Within r2SCAN on HSE06 geometries, W on Ge's site in rutile GeO2 (space group P42/mnm) (charge +1, spin 1/2, about D2h symmetry, nucleus: Ge with 6 O at 1.85 to 1.92 Å, 2.95 Å from the atom with the most spin, mean of 2 alike) (remark: the sign means little, as η is near 1) is found to have a ⁷³Ge NQCC (eQV_zz/h) of -17.8 MHz.